| Crystal | System | Functional | Remark | Result |
|---|---|---|---|---|
| amorphous SiO2 with 4.1 OH per nm² | N atom (in a molecule with no bond to the surface; bonded to 2 C and Sn; one of 3 alike) of intact adsorbed Sn(NMe2)4, coverage 0.69 per nm² | r2SCAN on r2SCAN+rVV10 geometries | one small patch, and a learned potential made the glass; the surface is metastable, as it has a lower form; at best metastable, as a reacted form is lower | Bader charge of N (ground state) -1.29 e; Bader charge of N (with the core hole, counting its charge) -1.18 e; adsorbate's gain of Bader electrons with the core hole (which overstates the charge transfer) 0.07; range of the initial-state N 1s shifts over the like atoms (highest less lowest) 0.45 eV |
| gaseous trihydrido(trimethylamine)aluminium (AlH3(NMe3)) | N atom (bonded to 3 C and Al), in the isolated-molecule limit | r2SCAN on r2SCAN+rVV10 geometries | - | Bader charge of N (ground state) -1.27 e; Bader charge of N (with the core hole, counting its charge) -1.22 e |
| one nitrogen atom introduced into the amorphous WN structure | most stable position in a single cell, tungsten neighbors at 1.99, 1.99, 2.07 and 2.23 Å | r2SCAN | a learned potential made the glass | Bader charge of N -1.34 e; rough partial volume of N 3.7 Å³; largest displacement of a host atom (one of W) 0.17 Å |
| wurtzite gallium mononitride | Nb$_{Ga}$ defect, q = +2 | r2SCAN | - | Bader charge of N (mean over 4 atoms 1.9 Å from the defect's centre) -1.57 e; Bader charge of N (one atom 3.2 Å from the defect's centre) -1.62 e; Bader charge of Ga (mean over 3 atoms 3.2 Å from the defect's centre) 1.62 e; Bader charge of Ga (mean over 9 atoms 3.3 Å from the defect's centre) 1.62 e |
| beta-trisilicon tetranitride | V$_{N}$ defect, charge +3, on the N site with 3 Si at 1.73 Å, atom: N with 3 Si at 1.66 to 1.77 Å, 2.8 Å from the defect | r2SCAN | - | Bader charge of N (ground state) -2.29 e; change in the Bader charge of N (from the perfect crystal) 0.02 e |
| gaseous tetrakis(ethylmethylamido)tin (Sn(NEtMe)4) | N atom (bonded to 2 C and Sn; one of 4 alike), in the isolated-molecule limit | r2SCAN on r2SCAN+rVV10 geometries | - | Bader charge of N (ground state) -1.30 e; Bader charge of N (with the core hole, counting its charge) -1.19 e; range of the initial-state N 1s shifts over the like atoms (highest less lowest) 0.15 eV |
| bare RuAl(110) surface | N atom (in C4H12N2Si; bonded to 2 C and Si, and to Al of the surface) of reacted SiH2(NMe2)2 (split into C4H12N2Si (on Al and Ru) and 2 × H (on Ru)), coverage 1.00 × 10¹⁴ cm⁻² | r2SCAN on r2SCAN+rVV10 geometries | other products may be lower | Bader charge of N (ground state) -1.58 e; Bader charge of N (with the core hole, counting its charge) -1.37 e; adsorbate's gain of Bader electrons with the core hole (which overstates the charge transfer) 0.63 |
| Si(100)-(2×1) with the dangling bond of every dimer atom saturated by one H | N atom (in C6H18N3Sn; bonded to 2 C and Sn; one of 3 alike) of the adsorbed product of the step Si-H* + Sn(NMe2)4 → Si-Sn(NMe2)3* + HNMe2, coverage 0.85 × 10¹⁴ cm⁻² | r2SCAN on r2SCAN+rVV10 geometries | the product may have lower forms | Bader charge of N (ground state) -1.27 e; Bader charge of N (with the core hole, counting its charge) -1.19 e; adsorbate's gain of Bader electrons with the core hole (which overstates the charge transfer) 0.30 |